Calculated properties

With r²SCAN, we obtain for cubic IrMnRhSi in F-43m a net spin moment of 1.25 Bohr magnetons per atom.
Calculations on triclinic Li₅N₄O₄P₃ in P1 with r²SCAN yield a net spin moment of 0.00 Bohr magnetons per atom.
Calculations on orthorhombic BiKS₄Th in Pmc2₁ with r2SCAN+rVV10 yield a net spin moment of 0.00 Bohr magnetons per atom.
Calculations on orthorhombic Br₇Rb₃V₂ in Cmmm with r2SCAN+U yield a net spin moment of 0.00 Bohr magnetons per atom.